Simulation summary

When a 3-atom In cluster on the clean TiSi2 (C54) (001) surface is calculated with r²SCAN+rVV10 (remark: the thin slab distorts; the surface is metastable, as it has a lower form; this method missed its lab check; reactions weren't searched for, so a lower one may exist), the energy of a surface-bond-breaking form relative to the ground-state intact form is -0.20 eV. When a cluster of 3 Co atoms on the bare IrO2(110) surface is calculated with r²SCAN+rVV10 (remark: the thin slab distorts; this method missed its lab check; reactions weren't searched for, so a lower one may exist), the energy of a surface-bond-breaking form relative to the ground-state intact form is -0.10 eV. When a 3-atom Re cluster on θ-TaN(0001), with a full layer of NH in the places of the next N is calculated with PBEsol (remark: an idealized termination; the same calculation in r2SCAN+rVV10 missed its lab check; reactions weren't searched for, so a lower one may exist), the energy of a surface-bond-breaking form relative to the ground-state intact form is -1.85 eV. When a 5-atom Mn cluster on monolayer 1T-PtSe2 is calculated with r²SCAN+rVV10 (remark: a lower structure may have been missed; this method missed its lab check; reactions weren't searched for, so a lower one may exist), the energy of a surface-bond-breaking form relative to the ground-state intact form is -6.92 eV. We ran r²SCAN+rVV10 on tantalum cluster containing 5 atoms, supported on platinum(111) (remark: this method missed its lab check; reactions weren't searched for, so a lower one may exist) and found that its energy of a surface-bond-breaking form relative to the ground-state intact form is -3.64 eV. We ran r²SCAN+rVV10 on Fe_4/ML-MoTe2 (ML = monolayer) (remark: this method missed its lab check; reactions weren't searched for, so a lower one may exist) and found that its energy of a surface-bond-breaking form relative to the ground-state intact form is -4.21 eV. When W_5/SiO2(101) (α-cristobalite, 4.9 Si-H nm⁻²) is calculated with r²SCAN+rVV10 (remark: this method missed its lab check; reactions weren't searched for, so a lower one may exist), the energy of a surface-bond-breaking form relative to the ground-state intact form is -3.45 eV.